Calculations on Y3RuO7 (space group Amm2, No. 38) with DFT-r2SCAN yield a hole mass (along c) of 2.0 m_e, a hole mass (along b) of 11 m_e and a hole mass (along a) of 36 m_e.
Calculations on Cu2(dobdc) (C8H2Cu2O6) with r²SCAN+rVV10 yield a hole mass (in the ab plane) of 1.6 m_e and a hole mass (along c) of 7.6 m_e.
With r²SCAN+rVV10, we obtain for ordered CdTe0.25S0.75 (space group R3m, No. 160) a hole mass (in the ab plane) of 0.49 m_e.
Calculations on Na4U3MoN8 (space group R-3m) with DFT-r2SCAN yield a hole mass (in the ab plane) of 16 m_e and a hole mass (along c) of 20 m_e.
Calculations on Ba2UO2(PO4)2 (space group P-1) with DFT-r2SCAN yield a hole mass (at 18° from [110]) of 6.9 m_e, a hole mass (at 15° from [1−1−1]) of 18 m_e and a hole mass (at 5° from [101]) of 47 m_e.
Calculations on C13H13NO5 (space group Pc, No. 7) with r²SCAN+rVV10 yield a hole mass (at 2° from c) of 4.2 m_e, a hole mass (along b) of 22 m_e and a hole mass (at 2° from the normal to the bc plane) of 33 m_e.
Calculations on C15H13BrO5S (space group P-1, No. 2) with r²SCAN+rVV10 yield a hole mass (at 4° from [1−10]) of 1.8 m_e and a hole mass (at 14° from [110]) of 12 m_e.
With r²SCAN+rVV10, we obtain for SnGe2As3 (space group C2/m, No. 12) a hole mass (at 2° from a) of 0.14 m_e, a hole mass (along b) of 0.51 m_e and a hole mass (at 2° from the normal to the ab plane) of 1.6 m_e.
With DFT-r2SCAN, we obtain for Ba2ZnSe2F2 (space group P-4m2, No. 115) a hole mass (in the ab plane) of 1.0 m_e.
Calculations on Rb2PmBiS4 (space group P2/m, No. 10) with r²SCAN+rVV10 yield a hole mass (along a) of 0.32 m_e, a hole mass (along b) of 2.4 m_e and a hole mass (normal to the ab plane) of 3.8 m_e.
With DFT-r2SCAN, we obtain for Y9AlSi3S21 (space group R3) a hole mass (in the ab plane) of 5.6 m_e and a hole mass (along c) of 8.3 m_e.
Calculations on AlCmO3 (space group R-3c, No. 167) with DFT-r2SCAN yield a hole mass (in the ab plane) of 2.0 m_e and a hole mass (along c) of 2.3 m_e.
With DFT-r2SCAN, we obtain for Li8SnO6 (space group R-3) a hole mass (in the ab plane) of 2.5 m_e and a hole mass (along c) of 6.0 m_e.
Calculations on CuPt2S4 (space group P2/m, No. 10) with DFT-r2SCAN yield a hole mass (at 27° from c) of 0.38 m_e, a hole mass (along b) of 1.4 m_e and a hole mass (at 27° from the normal to the bc plane) of 1.9 m_e.
With r²SCAN+rVV10, we obtain for RuBr4 (space group P2/m, No. 10) a hole mass (along b) of 3.0 m_e, a hole mass (at 4° from [101]) of 5.8 m_e and a hole mass (at 7° from [10−1]) of 9.5 m_e.
Calculations on Mg(NH3)2Cl2 (space group Imma, No. 74) with r²SCAN+rVV10 yield a hole mass (along b) of 0.72 m_e, a hole mass (along c) of 2.4 m_e and a hole mass (along a) of 3.0 m_e.
With r²SCAN+rVV10, we obtain for C8H6Br2CuN2 (space group C2/m) a hole mass (along b) of 3.1 m_e and a hole mass (along a) of 31 m_e.
Calculations on C10H14ClN3O2 (space group Cc, No. 9) with r²SCAN+rVV10 yield a hole mass (at 4° from a) of 1.4 m_e and a hole mass (at 4° from the normal to the ab plane) of 14 m_e.
With r²SCAN+rVV10, we obtain for CaAgCl3 (space group C2/m, No. 12) a hole mass (at 4° from the normal to the ab plane) of 4.4 m_e, a hole mass (at 4° from a) of 14 m_e and a hole mass (along b) of 30 m_e.
With r²SCAN+U+rVV10, we obtain for Tl2Ni(SeO3)2 (space group C2/m, No. 12) a hole mass (at 19° from the normal to the bc plane) of 1.9 m_e, a hole mass (along b) of 3.2 m_e and a hole mass (at 19° from c) of 12 m_e.
Calculations on Na5SrTaP4 (space group Cc, No. 9) with DFT-r2SCAN yield a hole mass (at 4° from the normal to the ab plane) of 3.3 m_e, a hole mass (along b) of 6.2 m_e and a hole mass (at 4° from a) of 12 m_e.
Calculations on C12H19BiCl2N2 (space group P-1, No. 2) with r²SCAN+rVV10 yield a hole mass (at 24° from [1−11]) of 5.0 m_e, a hole mass (at 6° from [11−1]) of 5.9 m_e and a hole mass (at 10° from [011]) of 36 m_e.
Calculations on CsRb2KBr4 (space group P2/m) with r²SCAN+rVV10 yield a hole mass (along b) of 2.5 m_e, a hole mass (at 2° from [101]) of 2.7 m_e and a hole mass (at 2° from [10−1]) of 5.0 m_e.
With r²SCAN+U, we obtain for NaSn2MoF8 (space group P-1, No. 2) a hole mass (at 8° from [1−10]) of 1.7 m_e, a hole mass (at 13° from c) of 5.7 m_e and a hole mass (at 23° from [110]) of 20 m_e.